ωB97X-D3(BJ) gives gaseous CoBr(CO)3⁺ (doublet, cation of: bromotricarbonylcobalt) (remark: a ground state's spin is unsure) a r(Co-Br) of 2.284 Å, a center-to-ligand d<sub>min</sub>(Co–C) of 1.905 Å, a largest Co–C separation between centre and ligand of 1.913 Å, a θ<sub>min</sub>(Br–Co–C) of 84 °, a maximum Br-Co-C angle of 180 ° and a smallest angle subtended at cobalt by two bonded carbon atoms of 96 °.